amorphous In-Ga-Zn oxide (In:Ga:Zn = 1:4:1), H on metal at an O vacancy holding two H (charge 0) by LAK on r²SCAN geometries (remark: such values missed their lab check, which had only other elements; a learned potential made the glass; some sites include a lasting rearrangement of the glass) => avg. absolute ²H QCC (C_Q, 16 sites) 0.072 MHz, ²H quadrupole coupling e²qQ/h (C_Q), smallest magnitude among 16 sites 0.041 MHz, unsigned quadrupolar coupling C_Q of the ²H nucleus, greatest value among 16 sites 0.100 MHz, 1σ width of the distribution of ²H quadrupolar coupling (C_Q) magnitudes over 16 sites 0.017 MHz, mean ²H abs(C_Q), 6 sites bonded to 1 Ga 0.078 MHz, mean abs(C_Q) of ²H over 3 sites coordinated by 1 Ga and 1 Zn 0.072 MHz
bare monoclinic-phase HfO2 (-111) substrate, surface O atom (bonded to 2 Hf, and to Si of the adsorbate; 0.1 Å above the adsorbate-free surface's top heavy atom) beside reacted SiMeCl3 (split into CH3Cl2Si (on Hf and O) and Cl (on Hf)), surface concentration Γ = 0.76 nm⁻² by r²SCAN+rVV10 (remark: other products may be lower) => distance from O to its nearest bonded Hf neighbour 2.18 Å, longest O–Hf bond 2.26 Å, length of the O-Si bond to the adsorbed species 1.61 Å
α-cristobalite SiO2(101) with a single-silanol density of 4.9 nm⁻², band of the Si-O stretch of OH bonded to Si (mixed with the bend of OH bonded to Si; motion of the slab's own bonds; 5 modes per cell) at the reacting site before the step O-H* + Hf(NEt2)4 → O-Hf(NEt2)3* + HNEt2, in-plane cell area of 1.6 nm² by r²SCAN+rVV10 (remark: not checked against measurements) => IR intensity per cell with the field normal to the surface 370 km/mol
Cl⁻ attack on an In(OH)2(H2O)-OIn(OH)2(H2O) cluster representing In2O3 with In–O bond rupture in aqueous medium, 3 additional explicit water molecules, 1 M etchant, pathway in which the metal first binds the incoming group by ωB97M-V/C-PCM//B3LYP-D4 (remark: this method missed its lab check; the metal has fewer neighbors than in many solids, so may react far more easily than its film; the metal may hold too few waters; ωB97M-V's barriers on metals are below measured ones; forms with a further bridge, which can be much lower, were left out) => ΔG‡ at 25 °C (maximum rise in G from the reactants or any prior minimum) 41.2 kJ mol⁻¹, log10 of the Eyring rate constant per bond (s⁻¹) at 25 °C and 1 M etchant 5.6
scandium trialuminide (space group Pm-3m), Br bound to the Sc vacancy, Br adjacent to 12 Al by RPBE on rescaled r²SCAN geometries (remark: not checked against measurements) => interstitial Br–vacancy binding energy without zero-point correction (positive = attractive) 2.39 eV, E_b(Br–vacancy) for interstitial Br (positive = bound, incl. r²SCAN ZPE) 2.39 eV
amorphous In-Ga-Zn-O (In:Ga:Zn = 2:3:1), Ga atom (bonded to 4 O at 1.83 to 1.89 Å) (the higher in coupling of 2 such), quenched structure 7, no defects by LAK on r²SCAN geometries (remark: such values missed their lab check; a learned potential made the glass) => ⁷¹Ga quadrupole coupling constant (C_Q) 20.7 MHz
wurtzite aluminum nitride (space group P63mc), Y–Zr defect pair (YAl–ZrAl), charge -1, spin 1, about Cs symmetry, nucleus: Al with 4 N at 1.86 to 1.94 Å, 3.31 Å from the atom with the most spin by HSE06 (remark: sensitive to the k-mesh; the isotropic part lacks core polarization) => smallest-magnitude principal value of the ²⁷Al hyperfine tensor 4.18 MHz, ²⁷Al principal hyperfine constant A_ii (middle in magnitude) 4.50 MHz, principal ²⁷Al hyperfine coupling of largest magnitude 5.30 MHz
amorphous In-Ga-Zn oxide (In:Ga:Zn = 2:1:2), Zn atom (bonded to 4 O at 1.91 to 2.09 Å), defect-free, quenched sample 7 by LAK on r²SCAN geometries (remark: such values missed their lab check; a learned potential made the glass; the sign means little, as η is near 1) => zinc-67 quadrupolar coupling C_Q -26.5 MHz
NH2OH + SiF(OH)2(CH2SiH3) reaction yielding SiH3(CH3) + SiF(OH)2(ONH2) in water, purely implicit solvation in pure water, undissociated molecules at 1 M by ωB97M-V/C-PCM//B3LYP-D4 (remark: checked against only a few measurements) => reaction free energy at 25 °C -78.6 kJ mol⁻¹
B/Y co-substituted AlN in the layered hexagonal phase, kept flat, with cation-site fractions of 8.33% and 8.33%, respectively, zero external stress, random alloy modelled by one Al40B4Y4N48 SQS by r²SCAN+rVV10 => mean Al charge state from Bader partitioning, positive for electron loss 2.51 e, mean B charge state from Bader partitioning, positive for electron loss 2.22 e, mean Y charge state from Bader partitioning, positive for electron loss 1.96 e, mean N charge state from Bader partitioning, positive for electron loss -2.44 e
surface reaction CH3OH_ads → CH3O_ads + H_ads on Mo(110) with 2.9 × 10¹⁴ cm⁻² of preadsorbed (CH3)3CN, in-plane cell area 1.75 nm² by optB88-vdW//rev-vdW-DF2 (remark: the same calculation in rev-vdW-DF2 missed its lab check on clean surfaces' barriers; any barrier to entering the layer is left out) => TS energy vs. gas-phase reactant -0.31 eV
Tm:HfO2 in the antipolar Pbca phase, 6.25 cation% Tm, with compensating V_O on 1.56% of O sites, zero external stress, random alloy modelled by one Hf30Tm2O63 SQS by r²SCAN+rVV10 (remark: not checked against measurements) => total energy difference with respect to the polar Pca2_1 polymorph -15.1 meV per formula unit
amorphous indium-gallium oxide (3:1 In:Ga), 12 O atoms (those within 4 Å of the defect) at an O vacancy (charge +2; the missing O was bonded to 2 In and 2 Ga; nearest metals Ga at 2.3 Å, In at 2.3 Å, Ga at 2.4 Å, In at 2.6 Å and Ga at 3.4 Å) by r²SCAN (remark: not checked against measurements; a learned potential made the glass; includes a lasting rearrangement of the glass; without the cell's charged background, about 0.2 eV higher per unit of positive charge) => average defect-induced change in the initial-state O 1s binding energy of the same atoms 0.35 eV
HfZrO4 (space group Pc), N on O's site next to Y on Zr's site, polar orthorhombic phase, Hf and Zr in alternate (001) planes, charge +1, spin 1/2, on the O site with 2 Hf and 1 Zr at a mean 2.11 Å, about C1 symmetry, nucleus: Zr with 7 O at 1.99 to 2.26 Å, 2.99 Å from the atom with the most spin by PBEsol on HSE06 geometries (remark: the isotropic part lacks core polarization) => ⁹¹Zr dipolar hyperfine term T (A∥ = a_iso + 2T) -1.58 MHz
CH2CO(ads) on RuAl(110) with Al/Ru termination by optB88-vdW//rev-vdW-DF2 (remark: the same calculation in rev-vdW-DF2 missed its lab check on binding energies; some starts fell apart, so it may be short-lived) => ΔG of adsorption at 200 °C and a pressure of 10 Pa, harmonic adsorbate model -0.71 eV, ΔG of adsorption at 300 °C and a pressure of 10 Pa, harmonic adsorbate model -0.44 eV, ΔG of adsorption at 400 °C and a pressure of 10 Pa, harmonic adsorbate model -0.17 eV
amorphous In-Ga-Zn-O (In:Ga:Zn = 1:3:6), O atom (bonded to 2 Ga and 1 Zn at 1.82 to 1.94 Å), quenched structure 8, no defects by r²SCAN with semicore states (remark: such values missed their lab check; a learned potential made the glass) => C_Q(¹⁷O) 4.27 MHz
amorphous In-Ga-Zn-O (In:Ga:Zn = 1:1:4), O atom (bonded to 1 Ga and 3 Zn; 3.88 Å from the defect) at interstitial H (charge -1; as a hydroxyl; nearest metals Zn at 2.5 Å, Zn at 2.5 Å, Zn at 2.5 Å, Zn at 2.8 Å and Ga at 3.2 Å) by r²SCAN (remark: such values missed their lab check; a learned potential made the glass; it may ionize in a larger cell; metals trap two of the electrons, and in HSE06 such forms are almost never as stable as charge +1) => C_Q(¹⁷O) 2.43 MHz, electric field gradient asymmetry parameter 0.73
bilayer of GaSe-type Ga2SSe (Se-Ga-Ga-S from the bottom) on ZrS2 in AbC CaaC stacking, anion positions in capital letters, lowest plane first, strained to remove the lattice mismatch by optB86b-vdW (remark: not checked against measurements; sensitive to the choice of valence shells) => energy relative to AbC AbbA stacking 72.77 meV per unit cell, perpendicular distance between facing atomic planes of neighbouring layers 3.610 Å
interstitial H in amorphous In-Ga oxide (In:Ga = 1:1), mean over sites by DD-PBE0 + transition-state theory with r²SCAN prefactors (remark: a learned potential made the glass; not checked against measurements; leaves out hops that are too fast for the theory, which lowers the mean) => log10 proton-transfer rate constant (s⁻¹) at 400 °C, O–H···O → O···H–O, lowest-barrier hop, q = +1 7.8
monoclinic (P21/c) ZrO2 with La on 12.5% of the cation sites and Mo on 6.25% of the cation sites, stress-free, one quasi-random Zr26La4Mo2O64 cell by r²SCAN+rVV10 (remark: the monoclinic phase is strongly distorted) => monoclinic angle β 96.5 deg, volume per cation 36.64 Å^3
Sc2O3 in the amorphous state, one He atom, at one cell's bottleneck, in a ring of 4 Sc and 4 O atoms, centred 1.5 Å from the nearest atom of the undisturbed glass, closest contact He to O 2.04 Å by r²SCAN+rVV10 (remark: a learned potential made the glass) => hop distance over the barrier 4.9 Å, Δr_max of the glass atoms (initial to final state of the jump) 0.3 Å, single-hop migration barrier from the shallower site (coarser settings) 0.84 eV, activation energy for that single hop out of the deeper well (coarser computational settings) 0.90 eV
wurtzite gallium nitride, B–vacancy defect pair (BGa–VN), charge +3, Cs symmetry, local vibrational mode: the 5th highest of 9, mostly of atoms other than the defect's B, in a phonon gap by r²SCAN => fraction of the mode's kinetic energy on one N atom 1.53 Å from the defect B atom 0.56, mode kinetic energy fraction on N at 1.52 Å from the defect B atom (higher value of 2 such neighbors) 0.18, fraction of the mode's kinetic energy on an N atom 1.52 Å from the defect's B (smaller fraction of 2 such atoms) 0.05
hydrolysis of the W–O bond in the WO3 cluster model WO2(OH)-OWO2OH by H2O in aqueous solution, no explicit water beyond the model, etchant concentration 1 mol·L⁻¹, hydrolysis mechanism by PBE0-D3(BJ)/SMD//B3LYP-D4 (remark: this method missed its lab check; the metal has fewer neighbors than in many solids, so may react far more easily than its film; the metal may hold too few waters; ωB97M-V's barriers on metals are below measured ones; forms with a further bridge, which can be much lower, were left out) => ΔG‡ at 25 °C (maximum rise in G from the reactants or any prior minimum) 25.8 kJ mol⁻¹, common logarithm of the transition-state theory (TST) rate per bond per second in pure water at 25 °C 8.3
silicon and cerium co-doped tetragonal-phase Hf0.5Zr0.5O2 (P42/nmc), at 3.12% and 3.12% of cation sites, respectively, zero external stress, random alloy modelled by one Hf15Zr15SiCeO64 SQS by LDA (remark: the same calculation in r2SCAN+rVV10 missed its lab check; the tetragonal cell is distorted, and is tetragonal only on average) => ε_r^S (static, mean) 41.7, lowest principal low-frequency permittivity at constant strain, electronic plus ionic 21.5, intermediate principal clamped static permittivity ε^S 45.4, ε_max^S (static, largest principal value) 58.3